Simulation summary

[r2SCAN on HSE06 geometries] 4H-SiC (P63mc), Cl on C's site next to P on Si's site, 4H polytype, charge -1, spin 1/2, on the hexagonal site of C and the quasi-cubic site of Si, about C1 symmetry, nucleus: C with 4 Si at 1.83 to 1.89 Å, 1.83 Å from the atom with the most spin (remark: in a test radical the isotropic part was over 25% off the all-electron value): isotropic ¹³C hyperfine coupling constant = 31.2 MHz, dipolar part of the ¹³C hyperfine interaction, (A∥ − A_iso)/2 = 2.63 MHz
[PBEsol on HSE06 geometries] diamond (carbon), substitutional Y impurity (Y(C)), charge +2, spin 3/2, about C3v symmetry, nucleus: C with 4 C at 1.52 to 1.54 Å, 3.57 Å from the atom with the most spin, mean of 6 alike (remark: the ground state is unsure): isotropic ¹³C hyperfine coupling constant = 3.95 MHz, dipolar part of the ¹³C hyperfine interaction, (A∥ − A_iso)/2 = 0.82 MHz, Voronoi spin population of the atom = 0.017 electrons